Simulation summary

The etch step (*Si)(*SiH)2Si• + BCl3(g) → (*Si)(*SiH)2SiCl + BCl2(g) (the dangling bond taking Cl from BCl3) on (110)-oriented silicon in which every top surface atom carries one H atom (1.25 nm² cell) was studied in r2SCAN+rVV10, where its length of the new Si-Cl bond in the product equals 2.09 Å.